DFT results

Formula, Space group, System, Method, Remark, Result
Ti8Nb, I4/mmm, "(001) surface, 8.0 Å film", PBEsol, -, density of states within about 0.2 eV of the Fermi level 1.991 states/eV per atom
LaPt2Ag3, P6/mmm, "neutral Ag-on-Pt antisite, 36-atom cell, from the pure elements", vdW-DF-C09, doubtful: it includes the strain energy of another functional's geometry, formation energy 0.43 eV
VNi6In, P4/mmm, "neutral In vacancy, 32-atom cell", r2SCAN, -, density of states within about 0.4 eV of the Fermi level 0.876 states/eV per atom
PtSn2, "P21/c, #14", "(100) surface plane, 12.1 Å film", HSE06, doubtful: it includes the strain energy of another functional's geometry, surface energy 0.86 J/m²
Ti2CoCu3Al2, Pm, "In substituting for Al (5-fold site), 25% In", HSE06, -, density of states within about 0.4 eV of the Fermi level 0.421 states/eV per atom
Rh3Ru4Ti, "Pmm2, #25", -, PET-OMat-S (machine-learned potential), -, volume 14.1 Å³ per atom
Rh4Cu, "I4/m, #87", "(110) surface plane, 4.2 Å film", rev-vdW-DF2, doubtful: it includes the strain energy of another functional's geometry, surface energy 2.86 J/m²
Ba2CdAsBi, "Cmc21, #36", "(110) surface plane, 13.7 Å film", HSE06, -, calculated smallest direct gap 0.850 eV
Nb2PtSi2, "C2/m, #12", "neutral Pt monovacancy, 30-atom cell, from the pure elements", r2SCAN, -, formation energy 1.75 eV
LaAuCuGa2, "P4/nmm, #129", -, PBEsol, -, bulk modulus 100 GPa
scandium nickel borocarbide (ScNi2B2C), "I4/mmm, #139", "(100) surface plane, 5.0 Å film", PBEsol, -, density of states within about 0.2 eV of the Fermi level 0.631 states/eV per atom
Cu5Al2Si, "I4/mmm, #139", "(100) surface plane, 5.6 Å film", PBEsol, -, surface energy 1.43 J/m²
MnS2, -, sheet, HISS, -, electron affinity 5.57 eV
ZrTiTe4, "P2/m, #10", "neutral Zr antisite on the Ti site, 24-atom cell, from the pure elements", r²SCAN+D3(BJ), -, formation energy -0.72 eV
TiNb3, "Fm-3m, #225", "neutral Nb monovacancy (next to 4 Nb and 4 Ti), 32-atom cell, Ti-rich", PET-MAD-S 1.6 (machine-learned potential), -, formation energy 2.29 eV
strontium pyrovanadate (Sr2V2O7), "C2/m, #12", "(110) surface plane, 17.6 Å film", mBEEF, doubtful: it includes the strain energy of another functional's geometry, surface energy 0.55 J/m²